Calculated properties

| formula | space group | theory | result |
|---|---|---|---|
| Zr2V3Co | R-3m, rhombohedral | DFT-r2SCAN | mean Bader basin volume V_Bader of Zr 15.2 Å3; mean Bader basin volume V_Bader of V 15.0 Å3; mean Bader basin volume V_Bader of Co 19.2 Å3 |
| La2Ni4InAl | P-3m1, trigonal | DFT-r2SCAN | mean Bader basin volume V_Bader of La 23.1 Å3; mean Bader basin volume V_Bader of Ni 18.5 Å3; mean Bader basin volume V_Bader of In 21.4 Å3; mean Bader basin volume V_Bader of Al 13.0 Å3 |
| Co5MnO12 | C2/m, monoclinic | r²SCAN+U+rVV10 | mean Bader basin volume V_Bader of Co 6.7 Å3; mean Bader basin volume V_Bader of Mn 6.7 Å3; mean Bader basin volume V_Bader of O 11.6 Å3 |
| Na3Ag3MgBr8 | R-3m, rhombohedral | r²SCAN+rVV10 | mean Bader basin volume V_Bader of Na 9.3 Å3; mean Bader basin volume V_Bader of Ag 20.1 Å3; mean Bader basin volume V_Bader of Mg 6.1 Å3; mean Bader basin volume V_Bader of Br 36.1 Å3 |